DFT results

PET-OMAD-S (machine-learned potential) predicts that the (100) surface plane of cobalt nickel silicide (CoNi2Si6) in I4/mmm (5.7 Å thick) has a surface energy of 1.69 J/m2.
r2SCAN predicts that Ge2SiC in Pmn21 has a volume of 15.1 Å³/atom.